Simulation summary

formula & system & functional & remark & result \\
\hline
otherwise H-covered Si(001) with a (2×1) reconstruction & reaction CH3* + H* → CH4(g) (recombinative desorption) at the two atoms of one dimer (Ge-CH3 and Ge-H), 2.36 nm² cell & ωB97M-V//r²SCAN+rVV10 & r2SCAN+rVV10 missed its lab check on barriers & activation energy E$_{a}$ 2.80 eV; reverse barrier from the adsorbed products 1.71 eV \\
H-terminated Ge(110) & reaction H* + H* → H2(g) (recombinative desorption) at two top atoms that surface each other across a trough (Ge-H and Sn-H), 1.36 nm² cell & r²SCAN+rVV10 & not checked against measurements & reaction energy including product desorption 1.33 eV; reaction energy, final state = products on the surface before desorption 1.29 eV; desorption energy E$_{des}$ (gaseous product) 0.04 eV \\
amorphous InGaZnO$_{4}$ with 6.9 OH groups/nm² & C atom (in C6H18N3Si; bonded to 3 H and N; one of 6 alike) of reacted SiH(NMe2)3 (split into C6H18N3Si (on O) and H (on Ga)), coverage 0.86 per nm² & r²SCAN ΔSCF on r²SCAN+rVV10 geometries & its lab check passed, but had no case like this; one small patch, and a learned potential made the glass; the surface is metastable, as it has a lower form; other products may be lower & BE(C 1s) relative to E$_{vac}$ of the surface prior to adsorption (single-line experimental calibration) 290.74 eV \\
H-covered AlN(0001)-2×2 with N adatoms & reaction In(CH3)3(g) + H* → In(CH3)2* + CH4(g) (exchange with a surface group; the molecule's C atom bonds to the surface group's H atom, and the rest of the molecule stays on the surface) at a surface N adatom, 1.00 nm² cell & transition-state theory on rev-vdW-DF2//r²SCAN+rVV10 & not checked against measurements; a higher saddle may lie on the way & log rate (base 10, s⁻¹ per free site) with the gas at 1 Torr as the initial state, at 1100 °C -1.3; log rate (base 10, s⁻¹ per free site) with the gas at 1 Torr as the initial state, at 1350 °C -0.9; log rate (base 10, s⁻¹ per free site) with the gas at 1 Torr as the initial state, at 1600 °C -0.6; log k (base 10, s⁻¹) referenced to the adsorbed state, T = 1100 °C 7.8; log k (base 10, s⁻¹) referenced to the adsorbed state, T = 1350 °C 8.5; log k (base 10, s⁻¹) referenced to the adsorbed state, T = 1600 °C 9.1 \\
zincblende gallium(III) arsenide & interstitial Na atom, with the pure elements as reservoirs & HSE06 & a lower state may be missing; not checked against measurements & formation energy for E$_{F}$ in the middle of the band gap 0.77 eV; ground-state defect charge for E$_{F}$ − E$_{V}$ = E$_{g}$/2 1 e; formation energy in the +1 charge state with the Fermi level at the valence band maximum 0.09 eV \\
β-silicon nitride & H-O pair (H$_{\mathrm{i}}$–O$_{\mathrm{i}}$), net spin 0 μB at charge +1 and 1 μB at charge 0 & r²SCAN & one charge is never the lowest (negative U); from an extrapolated curve; such values missed their lab check & Franck–Condon shift d$_{FC}$ in charge state +1, from the geometry of charge state 0 4.65 eV; dimensionless Huang–Rhys coupling constant S for the defect relaxing in charge state +1 from its charge 0 geometry 52 \\
gaseous MoCl5(SMe) & name: pentachloro(methanethiolato)molybdenum & ωB97X-D3(BJ) & - & vibrational zero-point energy 1.259 eV \\
an isolated pair of neutral Rb and Sr atoms & lowest electronic state found, positive if the Sr end is positive & scalar-relativistic r²SCAN & - & dipole moment at a separation of 3.5 Å -1.71 D; dipole moment at a separation of 3.75 Å -2.15 D; dipole moment at a separation of 4 Å -2.39 D \\